[PET-OMat-S (machine-learned potential)] K3Ag2AuAs2 [C2/m, monoclinic]: volume = 28.9 Å³ per atom